Relaxed structures from a DFT study of the reaction Rh(MeCp)(chd)* + O* → Rh(cyclo[CH2CHCHCHCHCH])(MeCp)* + OH* on Rh(111) precovered with 7.6 O per nm²

They can include metastable forms and reference structures, such as a clean host or a free molecule. Learned potentials proposed many of the starting structures, and made any amorphous part.

A slab (O12Rh100), relaxed in rev-vdW-DF2 with the first 50 atoms held:
112
Lattice="13.4753 0 0 -6.7377 11.67 0 0 0 27.5" pbc="T T F"
Rh 0 1.556 6
Rh 2.695 1.556 6
Rh 5.39 1.556 6
Rh 8.085 1.556 6
Rh 10.78 1.556 6
Rh -1.347 3.89 6
Rh 1.348 3.89 6
Rh 4.043 3.89 6
Rh 6.738 3.89 6
Rh 9.433 3.89 6
Rh -2.695 6.224 6
Rh 0 6.224 6
Rh 2.695 6.224 6
Rh 5.39 6.224 6
Rh 8.085 6.224 6
Rh -4.043 8.558 6
Rh -1.347 8.558 6
Rh 1.348 8.558 6
Rh 4.043 8.558 6
Rh 6.738 8.558 6
Rh -5.39 10.892 6
Rh -2.695 10.892 6
Rh 0 10.892 6
Rh 2.695 10.892 6
Rh 5.39 10.892 6
Rh 1.348 0.778 8.2
Rh 4.043 0.778 8.2
Rh 6.738 0.778 8.2
Rh 9.433 0.778 8.2
Rh 12.128 0.778 8.2
Rh 0 3.112 8.2
Rh 2.695 3.112 8.2
Rh 5.39 3.112 8.2
Rh 8.085 3.112 8.2
Rh 10.78 3.112 8.2
Rh -1.347 5.446 8.2
Rh 1.348 5.446 8.2
Rh 4.043 5.446 8.2
Rh 6.738 5.446 8.2
Rh 9.433 5.446 8.2
Rh -2.695 7.78 8.2
Rh 0 7.78 8.2
Rh 2.695 7.78 8.2
Rh 5.39 7.78 8.2
Rh 8.085 7.78 8.2
Rh -4.043 10.114 8.2
Rh -1.347 10.114 8.2
Rh 1.348 10.114 8.2
Rh 4.043 10.114 8.2
Rh 6.738 10.114 8.2
Rh 4.041 2.336 10.332
Rh 6.736 2.349 10.35
Rh 9.438 2.328 10.335
Rh 12.125 2.326 10.342
Rh 5.386 9.341 10.344
Rh 8.086 0.007 10.368
Rh 10.779 -0.001 10.395
Rh 13.47 0.001 10.389
Rh 1.344 2.343 10.355
Rh -2.694 4.666 10.405
Rh -0.015 4.678 10.389
Rh 2.69 4.676 10.359
Rh 5.399 4.687 10.382
Rh 8.102 4.675 10.364
Rh -1.345 6.983 10.372
Rh 1.353 7.017 10.367
Rh 4.039 7.007 10.396
Rh 6.742 7.02 10.367
Rh 9.423 6.998 10.39
Rh -2.691 9.322 10.363
Rh -0.015 9.33 10.359
Rh 2.688 9.334 10.385
Rh 8.083 9.327 10.385
Rh -4.054 11.663 10.358
Rh -1.351 11.661 10.356
Rh 5.338 1.527 12.498
Rh 2.738 1.59 12.519
Rh 4.057 3.832 12.517
Rh 0.047 1.559 12.563
Rh 8.03 1.567 12.556
Rh 10.779 1.556 12.599
Rh 1.425 3.861 12.643
Rh 6.691 3.858 12.644
Rh -2.721 6.181 12.596
Rh 2.731 6.211 12.574
Rh 5.349 6.178 12.648
Rh 8.076 6.232 12.603
Rh -2.648 10.921 12.581
Rh -5.351 10.975 12.618
Rh -0.074 10.95 12.571
Rh 2.643 11.007 12.619
Rh -1.342 3.913 12.696
Rh 9.434 3.899 12.682
Rh 0.009 6.191 12.684
Rh -4.085 8.529 12.67
Rh -1.379 8.551 12.678
Rh 1.345 8.598 12.672
Rh 3.979 8.554 12.674
Rh 6.736 8.587 12.709
Rh 5.392 10.988 12.669
O 0.058 3.026 13.848
O 6.767 5.455 13.844
O -3.954 10.204 13.83
O 3.986 10.198 13.824
O 1.235 10.26 13.838
O 8.038 3.016 13.854
O 10.777 3.039 13.872
O 1.483 5.446 13.857
O -2.756 7.66 13.87
O 5.332 7.742 13.856
O 0.001 7.783 13.868
O 6.77 10.226 13.856
